Be2Cd2SSe4Zn in Cm, #8
functional: PET-OMat-S (machine-learned potential)
arithmetic mean of the Voigt and Reuss shear moduli: 27.13 GPa
E_VRH: 70.17 GPa
highest Γ-point phonon frequency of the simulation cell: 499.0 cm⁻¹
energy of mixing ΔE_mix (reference states: Be2Cd3SSe4 and Be2Zn3SSe4, both in space group Imm2): 6.119 meV per atom
ν (Hill average): 0.293
speed of sound (longitudinal, polycrystalline): 4.369 km s⁻¹

ordered Cs0.5Rb0.5CdP in P-3m1, #164
functional: PET-MAD-S 1.6 (machine-learned potential)
arithmetic mean of the Voigt and Reuss shear moduli: 21.89 GPa
E_VRH: 53.52 GPa
elastic stiffness c11: 87.14 GPa
elastic stiffness c12: 25.72 GPa
elastic stiffness c13: 11.13 GPa
elastic stiffness c33: 42.26 GPa

AlN in Fm-3m, #225
functional: SevenNet-0 (machine-learned potential)
arithmetic mean of the Voigt and Reuss shear moduli: 150.2 GPa
E_VRH: 380.3 GPa
elastic stiffness c11: 341.9 GPa
elastic stiffness c12: 235.0 GPa
elastic stiffness c44: 290.5 GPa
ν (Hill average): 0.266
observed: AlN (P63mc): shear modulus 131 GPa (ceramic, average over several tests, plate impact tests), Young's modulus 350 GPa (typical value), Poisson's ratio 0.24 (ceramic, 298 K, hot-pressed)

MgNiO3 in R-3, #148
functional: PET-OMAD-S (machine-learned potential)
arithmetic mean of the Voigt and Reuss shear moduli: 89.46 GPa
E_VRH: 228.9 GPa
elastic stiffness c11: 313.5 GPa
elastic stiffness c12: 133.3 GPa
elastic stiffness c13: 109.2 GPa
elastic stiffness c33: 245.1 GPa

MnNiSe3 in R-3, #148
functional: PET-OMat-S (machine-learned potential)
arithmetic mean of the Voigt and Reuss shear moduli: 31.54 GPa
E_VRH: 82.53 GPa
elastic stiffness c11: 118.5 GPa
elastic stiffness c12: 46.90 GPa
elastic stiffness c13: 55.42 GPa
elastic stiffness c33: 95.01 GPa

BaSrNiPtPb6 in Amm2
functional: PET-OMat-S (machine-learned potential)
arithmetic mean of the Voigt and Reuss shear moduli: 13.07 GPa
E_VRH: 35.87 GPa
highest Γ-point phonon frequency of the simulation cell: 177.3 cm⁻¹
energy of mixing ΔE_mix (reference states: BaSrPt2Pb6 and BaSrNi2Pb6, both in space group Amm2): 0.644 meV per atom
ν (Hill average): 0.372
speed of sound (longitudinal, polycrystalline): 2.576 km s⁻¹

Mg2YAg in F-43m
functional: SevenNet-0 (machine-learned potential)
arithmetic mean of the Voigt and Reuss shear moduli: 12.46 GPa
E_VRH: 34.42 GPa
elastic stiffness c11: 56.50 GPa
elastic stiffness c12: 44.05 GPa
elastic stiffness c44: 19.77 GPa
ν (Hill average): 0.381

Ga2NiRhSr in I-4m2, #119
functional: PET-OMat-S (machine-learned potential)
arithmetic mean of the Voigt and Reuss shear moduli: 32.64 GPa
E_VRH: 84.64 GPa
elastic stiffness c11: 110.7 GPa
elastic stiffness c12: 49.44 GPa
elastic stiffness c13: 56.11 GPa
elastic stiffness c33: 83.31 GPa